Calculated properties

- P substituting for Si at the Σ5 (310)[001] symmetric tilt grain boundary in fluorite NiSi2, substituting for Si 0.2 Å from the boundary plane, one solute atom per 0.92 nm²: DFT-r2SCAN (remark: not checked against measurements) segregation energy E_seg (zero: solute substituting in bulk NiSi2, negative: bound) -0.37 eV